Simulation summary

According to rigid-ion Morse (force field), the (001) surface of θ-Al2O3 in C2/m (16.5 Å film) has a surface formation energy of 2.47 J m-2. As measured, Al2O3 (phase not stated) has a mean surface energy of 0.905 J/m² (face).

At the DFT-LDA level, the trigonal In₃NP₂(112̄0) surface in P3m1 (7.9 Å film) (remark: doubtful: it includes the strain energy of another functional's geometry) shows a surface formation energy of 0.64 J m-2.

At the MACE-MPA-0 (machine-learned potential) level, the rhombohedral ordered Hg₀.₆Zn₀.₄Se₀.₂Te₀.₈(112̄0) surface in R3m (4.4 Å film) shows a surface formation energy of 0.07 J m-2.

According to DFT (PBEsol), the (10-10) surface of wurtzite MgO in P63mc (8.6 Å film) has a surface formation energy of 1.40 J m-2. Experimentally, MgO (Fm-3m) has a mean surface energy of 1.2 J/m² (approximate).

According to DFT (PBE), the monoclinic YNbO₄(001) surface in P2₁ (5.3 Å film) (remark: doubtful: it includes the strain energy of another functional's geometry) has a surface formation energy of 1.69 J m-2.

According to WC, the monoclinic CoNiAl₂(001) surface in P2₁ (13.7 Å film) has a surface formation energy of 2.83 J m-2.

At the DFT (PBEsol) level, the (001) surface of HfPdSi in Pnma (3.8 Å film) shows a surface formation energy of 2.43 J m-2.

According to DFT (PBE), the cubic AuGaAl(110) surface in F4̄3m (4.3 Å film) has a surface formation energy of 0.84 J m-2.

At the revPBE+D3(BJ) level, the rhombohedral LaGaO₃(112̄0) surface in R3̄c (11.2 Å film) (remark: doubtful: it includes the strain energy of another functional's geometry) shows a surface formation energy of 1.47 J m-2.

According to DFT (PBE), the monoclinic Hf₂Zr₂AuCu(100) surface in C2/m (5.6 Å film) (remark: doubtful: it includes the strain energy of another functional's geometry) has a surface formation energy of 2.31 J m-2.

According to PBE+D3, the (110) surface of H4NBr in P-43m (8.4 Å film) has a surface formation energy of 0.31 J m-2.

According to r2SCAN meta-GGA, the orthorhombic AgTlSe(010) surface in Pnma (9.2 Å film) has a surface formation energy of 0.29 J m-2.

At the DFT (PBEsol) level, the (100) surface of Sr2HfTiO6 in I4/m (11.2 Å film) shows a surface formation energy of 1.18 J m-2.

According to PET-MAD-S 1.6 (machine-learned potential), the monoclinic Zr₅C₂N₃(100) surface in C2/m (10.9 Å film) has a surface formation energy of 2.03 J m-2.

According to DFT (PBEsol), the D022-TiGa₃(100) surface (3.7 Å film) has a surface formation energy of 1.64 J m-2.

According to DFT-LDA, the cubic Ag₂O(111) surface (10.9 Å film) (remark: doubtful: it includes the strain energy of another functional's geometry) has a surface formation energy of 0.76 J m-2.

According to PET-OMat-S (machine-learned potential), the rhombohedral InGaNSb(112̄0) surface in R3m (5.8 Å film) has a surface formation energy of 0.38 J m-2.

At the r2SCAN meta-GGA level, the (11-20) surface of Mg5S4Se in R3m (8.1 Å film) (remark: doubtful: it includes the strain energy of another functional's geometry) shows a surface formation energy of 0.63 J m-2.

At the DFT (PBEsol) level, the (11-20) surface of InAlPAs in R3m (8.2 Å film) (remark: doubtful: it includes the strain energy of another functional's geometry) shows a surface formation energy of 0.64 J m-2.

According to rSCAN, the orthorhombic Ga₂AlAs₃(100) surface in Imm2 (6.1 Å film) (remark: doubtful: it includes the strain energy of another functional's geometry) has a surface formation energy of 0.80 J m-2.

At the DFT-LDA level, the hexagonal ordered Sc₀.₅Al₀.₅N(112̄0) surface in P6̄m2 (3.5 Å film) shows a surface formation energy of 1.66 J m-2.

According to r2SCAN meta-GGA, the orthorhombic Rb₂Pd₃Se₄(010) surface in Fddd (8.5 Å film) has a surface formation energy of 0.79 J m-2.

At the DFT-LDA level, the (100) surface of Fe2Co5 in C2/m (3.9 Å film) (remark: doubtful: it includes the strain energy of another functional's geometry) shows a surface formation energy of 3.70 J m-2.

At the r2SCAN meta-GGA level, the ε-TaN(101̄0) surface in P6̄2m (15.1 Å film) (remark: doubtful: it includes the strain energy of another functional's geometry) shows a surface formation energy of 3.53 J m-2.